First-principles data

With r2SCAN+rVV10, we obtain for H2 adsorbed on a full inhibitor layer of pivalic acid (bound by tBuCOOH → C5H9O* + O* + ½ H2; 2.6 per nm²) on clean Mo(110) surface (cell footprint 1.54 nm²) a closest H···H contact between the adsorbed molecule and the surface of 2.48 angstrom and a sum of the Bader net atomic charges over the adsorbed molecule of 0.00 e.